Simulation summary

[WC] rock-salt NTi (space group Fm-3m, #225), H(i)⁰ center, 32-atom cell, Ti-rich (remark: doubtful: it includes the strain energy of another functional's geometry): formation energy = 2.17 eV
[PBEsol] LaO3Y (space group P3m1, #156), N(O) center (site 7 of 9), 11.1% N (remark: doubtful: the moment doesn't fit the electron count, so bands are partly filled on this k-mesh): net spin moment of the cell = 0.510 μB, largest spin moment on one atom = 0.326 μB
[AM05] LaScSi2O7 (space group C2) (remark: doubtful: it includes the strain energy of another functional's geometry): formation energy = -3.16 eV/atom
[WC] ordered Si0.5Ge0.5 (space group R-3m, #166), Sb(Ge) center, 1 in 14: calculated widest gap near the Fermi level = 0.404 eV, calculated gap between filled and empty levels = 0.000 eV [experimental value: Si0.5Ge0.5 (alloy, amorphous): optical gap 1.43 eV (film, hydrogenated a-Si,Ge:H, about 50 at.% Ge, magnetron sputtered, Tauc plot)]
[PBEsol] CNbTa (space group P3m1, #156), V(C)⁰ center, 27-atom cell: mean outward shift of the defect site's first shell of neighbours = 0.044 Å, largest shift of a host atom = 0.048 Å
[LDA] TaMo (space group Cmmm), (010) surface, 11.6 Å film: work function = 4.48 eV
[RPBE] CaPbTe2 (space group R-3m, #166), (11-20) surface plane, 9.0 Å film: ionization potential = 4.64 eV
[PBE0@PBE] C2SiZr (space group P3m1, #156), (11-20) surface plane, 6.6 Å film: calculated band gap = 1.53 eV
[PBEsol] Rb2PtC2 (space group P-3m1) (remark: doubtful): static dielectric constant = 12.8
[PBE+D3(BJ)] Br8CdLi2Na4 (space group I4/mmm, #139) (remark: doubtful): hole mass (harmonic mean over directions) = 1.553 m_e
[MACE-MPA-0 (machine-learned potential)] 1T-S2Ti (space group P-3m1, #164), Bi(Ti) center, under +1% of biaxial strain in the (0001) plane, 1 in 9 (remark: doubtful: it includes the strain energy of another functional's geometry): substitution energy = 4.56 eV
[PBEsol] InGaAl2N4 (space group I-4), (100) surface, 9.1 Å film: ionization potential = 4.79 eV